δ′-LiAl3 (Pm-3m) by revTPSS => average DOS within approximately ±0.2 eV of the Fermi level 0.323 states/eV per atom, average Fermi velocity 11.54 10⁵ m/s
body-centered cubic strontium by r2SCAN => average DOS within approximately ±0.2 eV of the Fermi level 1.215 states/eV per atom, average Fermi velocity 2.994 10⁵ m/s
GaIn$_2$ (No. 225) by PBE => average DOS within approximately ±0.2 eV of the Fermi level 0.553 states/eV per atom
GaAlNAs (No. 156) by PW91 => average DOS within approximately ±0.2 eV of the Fermi level 0.147 states/eV per atom
LaIn3 (Pm-3m), +3% uniaxial strain along [110] by PBEsol => average DOS within approximately ±0.2 eV of the Fermi level 0.524 states/eV per atom, Drude plasma energy ħω_p averaged over directions 5.662 eV, direction-averaged ρλ 12.66 10⁻¹⁶ Ω m², energy relative to the unstrained structure 6.028 meV atom⁻¹, uniaxial stress σ (positive in tension) 2.297 GPa
hcp hafnium by r2SCAN => average DOS within approximately ±0.2 eV of the Fermi level 0.666 states/eV per atom, Drude plasma energy ħω_p averaged over directions 4.283 eV, ħω_p,ab 4.225 eV, intraband plasma frequency ω$_p$ (E ∥ c) 4.397 eV, direction-averaged ρλ 14.08 10⁻¹⁶ Ω m², in-plane ρλ product 15.08 10⁻¹⁶ Ω m²
Heusler LiAg2Sn (Fm-3m) by rev-vdW-DF2 => average DOS within approximately ±0.2 eV of the Fermi level 0.241 states/eV per atom, average Fermi velocity 11.54 10⁵ m/s
alpha′-Ag$_3$In, -1.5% biaxial strain in the (001) plane, other dimensions held by r2SCAN (remark: doubtful) => average DOS within approximately ±0.2 eV of the Fermi level 0.280 states/eV per atom, energy relative to the unstrained structure 4.690 meV atom⁻¹